Simulation summary

ZrCaGeO5 (No. 2), Al_Ge, at the allowed chemical potentials that minimize its formation energy | r²SCAN with HSE06 band edges | defect formation energy E^f for a mid-gap Fermi level 0.79 eV
BiAsO4 (No. 14), W_As, at the allowed chemical potentials that minimize its formation energy | r²SCAN with HSE06 band edges | defect formation energy E^f for a mid-gap Fermi level 0.29 eV
Aurivillius-phase Nb2Bi2SrO9 (No. 36), Ti_Nb, at the allowed chemical potentials that minimize its formation energy | r²SCAN with HSE06 band edges (remark: further charges may be stable) | defect formation energy E^f for a mid-gap Fermi level 0.40 eV
ilmenite-type SnMgO3 (No. 148), Sn_Mg, at the allowed chemical potentials that minimize its formation energy | r²SCAN with HSE06 band edges (remark: further charges may be stable) | defect formation energy E^f for a mid-gap Fermi level -1.38 eV